First-principles data

formula	symmetry	case	theory	density of electronic states g(E) within roughly 0.2 eV on either side of the Fermi level [states/eV per atom]	mean Fermi velocity ⟨v_F⟩ [10⁵ m/s]	E_strained − E_unstrained [meV per atom]	average in-plane stress (σ_xx + σ_yy)/2 (tensile > 0) [GPa]
IrNiCu2	C2/m, monoclinic	+1% equibiaxial strain in (100)	PBEsol	1.049	2.696	3.582	4.528